DFT results

## YInAl (space group P-6m2)
r2SCAN results
perceptual lightness L*: 79
CIELAB red-green coordinate a*: -3
CIELAB b*: -2
C* (CIELAB color): 3

## Co₅Pt₄ (space group I4/mmm)
r2SCAN results
number of 3d electrons per cobalt atom in filled states: 7.7
band center ε_3d − EF of occupied Co states: -2.81 eV
number of 5d electrons per platinum atom in filled states: 9.0
band center ε_5d − EF of occupied Pt states: -3.74 eV

## HfCr₃Pt₁₂ (space group P4/mmm)
r2SCAN + spin-orbit coupling results
MAE per unit volume: 1.37 MJ/m³
magnetic anisotropy energy (MAE): 0.69 meV per magnetic atom
anisotropy field: 7.7 T
hardness parameter κ: 2.95
upper limit of the energy product: 39 kJ/m³
spin-only saturation magnetization μ₀M_s: 0.44 T

## InGe₆Te₈ (space group R-3)
r2SCAN+rVV10 results
mean Bader effective charge QB of In: 0.90 e
mean Bader effective charge QB of Ge: 0.34 e
mean Bader effective charge QB of Te: -0.37 e